Simulation summary

We ran HSE06 at r2SCAN's lattice on the Oᵢ–Oᵢ complex in α-alumina in R3̄c, #167 (charge state 0, C2 symmetry) (remark: the structure may be metastable in r2SCAN) and found that its bond length O-O (the 2nd shortest at the defect) is 1.346 Å and its d_min(O–O) at the defect is 1.346 angstrom.